CoLaO6Po [P312], (11-20) surface plane, d_slab = 5.2 Å by DFT (PBEsol) => surface energy 0.65 J/m2